Simulation summary

Zn on Al's site in alpha-Al2O3 (R-3c) (charge -1, atom: Al with 6 O at 1.90 to 1.92 Å, 2.7 Å from the defect) was studied in r2SCAN ΔSCF (remark: such values missed their lab check, which had only other elements), where its Al 2p XPS chemical shift relative to the defect-free host equals -0.64 eV, its initial-state component of the aluminum 2p XPS chemical shift, referenced to the defect-free host equals -0.63 eV and its ΔEB(Al 2p) due to final-state effects (vs. the pristine host) equals -0.01 eV.

A nitrogen–aluminum divacancy in w-aluminum nitride (charge 0, atom: Al with 4 N at 1.81 to 2.28 Å, 2.6 Å from the defect) was studied in r2SCAN ΔSCF (remark: such values missed their lab check, which had only other elements), where its Al 2p XPS chemical shift relative to the defect-free host equals 0.72 eV, its initial-state component of the aluminum 2p XPS chemical shift, referenced to the defect-free host equals 0.72 eV and its ΔEB(Al 2p) due to final-state effects (vs. the pristine host) equals 0.00 eV.